According to PBEsol, HgZnSSe in Pmm2, #25 has a lowest optical phonon at the zone centre (negative if imaginary) of 34.59 cm⁻¹.

According to PBEsol, CrPb2O5 in C2/m (+1.6% uniaxial strain along [100], other dimensions held) has an energy relative to the unstrained cell of 1.062 meV/atom and a uniaxial stress, positive in tension of 1.313 GPa.

At the MACE-MPA-0+D3(BJ) (machine-learned potential) level, La$_2$PbTiO$_6$ in R$\bar{3}$, #148 shows a volume of 15 Å³/atom.

At the revPBE+SOC level, klockmannite CuSe (at 6 gigapascals) shows a density of states within about 0.4 eV of the Fermi level of 0.303 states/eV per atom.

According to PET-OMat-S (machine-learned potential), InAuSb$_2$ in P3m1, #156 has an elastic constant C44 of 5.53 GPa, a Poisson's ratio (Hill average) of 0.424, a longitudinal speed of sound in a polycrystal of 2.739 km/s, a transverse speed of sound in a polycrystal of 0.995 km/s and an elastic Debye temperature of 104.8 K.

According to PBE, NaLiMn2S4 in Pm (-3% biaxial strain in the (001) plane) has a lattice constant a of 6.409 Å, a lattice constant b of 3.770 Å, a lattice constant c of 6.941 Å, a density of 2.654 g/cm³, a mean distance to the nearest neighbour of 2.298 Å and a shortest distance from Li to its first shell of neighbours of 2.316 Å.

According to LDA, Ga$_4$As$_3$P in Cm, #8 has a volume of 22 Å³/atom.

According to MACE-MPA-0 (machine-learned potential), Ni$_3$Au$_3$Sn$_2$ in Pmm2, #25 has a bulk modulus of 106 GPa.